Calculated properties

With SevenNet-l3i5 (machine-learned potential), we obtain for Bi4Al3In (P3m1, #156) a shear modulus (Hill average) of 9.26 GPa, a Young's modulus (Hill average) of 25.57 GPa, an elastic constant C11 of 50.21 GPa, an elastic constant C12 of 32.65 GPa, an elastic constant C13 of 26.51 GPa and an elastic constant C33 of 50.10 GPa.
With DFT-PBEsol, we obtain for Be2Cd2STe3 (P-4m2) a formation energy of -0.37 eV/atom.
Calculations on In2MnS2Se2 (P1, #1) (in the unit cell of MnGa2S2Se2) with vdW-DF-cx+U yield a magnetic moment of 0.71 μB/atom.
With MN15, we obtain for 4H-ZnS (P63mc, #186) ((0001) biaxial strain, ε∥ = +3.6%, ε⊥ = 0) a calculated band gap of 4.52 eV. In experiments on unstrained ZnS (4H, P63mc), the band gap is 3.85 eV.
Calculations on Ga3NiZrHf (R3m, #160) with DFT-HSE06 yield a calculated band gap of 0.00 eV.
With DFT-HSE06, we obtain for C49 TiSi2 (Cmcm, #63) ((100) biaxial strain, ε∥ = +2%, ε⊥ = 0) a calculated band gap of 0.00 eV. As measured, unstrained TiSi2 (C49, Cmcm) has a band gap of 0 eV (metallic, no gap).
Calculations on 2H-Ag (applied [11-20]–[0001] shear of +0.75%) with PET-OMAD-S (machine-learned potential) yield an energy relative to the unstrained cell of 0.128 meV/atom and a shear stress of 0.299 GPa.
Calculations on NiPtTi2Ge2 (R3m, #160) (uniaxial strain ε = -1% along [0001]) with DFT-r2SCAN yield a lattice constant a of 4.103 Å, a lattice constant c of 19.91 Å, a density of 8.491 g/cm³, a mean distance to the nearest neighbour of 2.450 Å, a shortest distance from Ni to its first shell of neighbours of 2.398 Å and a longest distance from Ni to its first shell of neighbours of 2.489 Å.
Calculations on chalcopyrite InAgS2 (I-42d, #122) (uniaxial strain ε = +1% along [100]) with HISS yield a calculated smallest direct gap of 2.087 eV, an energy relative to the unstrained cell of 0.237 meV/atom and a uniaxial stress, positive in tension of 0.312 GPa. In experiments on unstrained InAgS2 (chalcopyrite, I-42d), the band gap is 1.9 eV (298 K, low-temperature form).
Calculations on ZnHg2Mg3Te6 (P3m1, #156) with DFT-r2SCAN yield a formation energy of -0.67 eV/atom.
With PET-OMat-S (machine-learned potential), we obtain for Ni4YMg (F-43m, #216) a lowest optical phonon at the zone centre (negative if imaginary) of 138.9 cm⁻¹.
With DFT-HSE06, we obtain for AlInTe2 (Cc, #9) a calculated smallest direct gap of 0.519 eV.
Calculations on PtRh2V (Ama2, #40) with DFT-r2SCAN yield a lattice constant a of 4.316 Å, a lattice constant b of 9.430 Å, a lattice constant c of 5.424 Å, a density of 13.60 g/cm³ and a mean distance to the nearest neighbour of 2.658 Å.
With DFT-HSE06, we obtain for AlSiO3 (P-31m) (on the lattice of InSiO3) a mean distance to the nearest neighbour of 1.798 Å and a mean distance from the Al site to its 6 nearest neighbours of 2.053 Å.
Calculations on Ga2Ir2La (I4/mmm, #139) with vdW-DF (remark: doubtful: it includes the strain energy of another functional's geometry) yield a formation energy of -0.66 eV/atom.
Calculations on CdGeAsSb (Cc, #9) ((100) biaxial strain, ε∥ = +2%, ε⊥ = 0) with DFT-r2SCAN yield an energy relative to the unstrained cell of 8.725 meV/atom and a mean in-plane stress, positive in tension of 2.357 GPa.